First-principles data

formula	symmetry	method	remark	result
Sc6P2OS3	C2/m, #12	r2SCAN meta-GGA	metallic, and in good metals electrons carry most of the heat	Pugh's ductility index (B/G) 1.44; longitudinal acoustic velocity 7.45 km/s; sound velocity vT (shear mode) 4.48 km/s; average elastic wave velocity vm 4.95 km/s; θ_Debye 573 K; κph,min 1.4 W/(m·K)
C15H18N2O2S	P-1, #2	r²SCAN+rVV10	-	average electron effective mass 21.00 m₀
C12H20Cl2PtS2	P21/c, #14	r²SCAN+rVV10	-	EFG Vzz (S) -16.0 ×10²¹ V/m²; (Vxx − Vyy)/Vzz at the S site 0.34; S quadrupolar coupling magnitude 26.8 MHz; S NQR frequency ν_NQR (highest line) 13.7 MHz; EFG Vzz (Cl) 22.5 ×10²¹ V/m²; (Vxx − Vyy)/Vzz at the Cl site 0.12
Ga2I3	P21/c	r²SCAN + SOC	-	spin-splitting energy ΔE (VB) 0.00 meV; linear-in-k valence-band spin-splitting parameter 0.00 eV Å; CB spin splitting 0.00 meV; spin-splitting strength α in the conduction band 0.00 eV Å